Computed values

α-Sr$_2$VO$_4$ by r²SCAN+rVV10 -> density of states within about 0.4 eV of the Fermi level 0.266 states/eV per atom, spin polarisation near the Fermi level 94.72 %, largest spin moment on one atom 0.793 μB
As1 Cl1 Fe2, $\mathrm{Te_{Cl}}$ defect in a sheet, 25% Te by PBEsol -> density of states within about 0.4 eV of the Fermi level 0.621 states/eV per atom, spin polarisation near the Fermi level 1.98 %, net spin moment of the cell 16.21 μB, largest spin moment on one atom 2.238 μB
Ta$_3$B$_4$ (tantalum boride) (No. 71), $\mathrm{Zr_{Ta}}$ defect (12-fold site), 1 in 15 by SCAN -> density of states within about 0.4 eV of the Fermi level 0.245 states/eV per atom
Y-Th compound YTh (No. 123) by TPSS -> density of states within about 0.4 eV of the Fermi level 1.402 states/eV per atom
rock-salt InP (No. 225) by r²SCAN+rVV10 (remark: doubtful) -> density of states within about 0.4 eV of the Fermi level 0.441 states/eV per atom
NbWMo$_2$Se$_8$ (niobium tungsten molybdenum selenide) (No. 187), $\mathrm{Bi_{Se}}$ defect (site 4 of 4), 1 in 24 by GFN1-xTB (tight binding) (remark: doubtful: it relaxed to a cell whose proportions differ from the given one's by over 8%) -> density of states within about 0.4 eV of the Fermi level 0.405 states/eV per atom
Pt-Hg compound Pt$_3$Hg (No. 221), $\mathrm{Zn_{Hg}}$ defect, 1 in 8 by r2SCAN -> density of states within about 0.4 eV of the Fermi level 0.832 states/eV per atom
Nb1 S7 Se1 W3 (No. 156), $\mathrm{Sb_{S}}$ defect (site 5 of 7), 4.76% Sb by LDA -> density of states within about 0.4 eV of the Fermi level 0.329 states/eV per atom
TaFe2 (P63/mmc), Sn substituting for Ta, 1 in 12 by PBE -> density of states within about 0.4 eV of the Fermi level 1.215 states/eV per atom, spin polarisation near the Fermi level -10.81 %, largest spin moment on one atom 1.502 μB
Hf$_2$TaW$_2$C$_5$ (hafnium tantalum tungsten carbide) (No. 12) by rev-vdW-DF2 -> density of states within about 0.4 eV of the Fermi level 0.288 states/eV per atom
AuIn$_2$Sb$_2$ (gold indium antimonide) (No. 2), neutral $\mathrm{Au_{In}}$ defect, 30-atom cell by rSCAN -> density of states within about 0.4 eV of the Fermi level 0.359 states/eV per atom
Sn-Pb compound SnPb$_3$ (No. 156) by LDA -> density of states within about 0.4 eV of the Fermi level 0.286 states/eV per atom